Calculated properties

DFT-r2SCAN run on HfTiTa2Nb2C6 (P3m1) finished: electronic DOS in a window of about ±0.4 eV centered on the Fermi energy = 0.290 states/eV per atom
DFT-PBEsol run on Cs2HF (R-3m), neutral H vacancy, 28-atom cell, from the pure elements finished: ΔE_f = 0.94 eV